compound	symmetry	system	functional	remark	result
(110)-oriented orthorhombic Co2IrW surface	Cmcm	9.1 Å thick	MACE-MPA-0 (machine-learned potential)	-	surface energy 2.55 J/m2
(11-20)-oriented trigonal Ti2TaO6 surface	P-31m	5.0 Å thick	r²SCAN	-	surface energy 1.03 J/m2
RhAsTe	Pca21	-	PET-OMAD-S+D3(BJ) (machine-learned potential)	without LO-TO splitting	highest zone-center phonon frequency 261 cm-1
(0001)-oriented rhombohedral In6Au12Pd surface	R-3	8.0 Å thick	r²SCAN	doubtful	density of states within about 0.2 eV of the Fermi level 0.266 states/eV per atom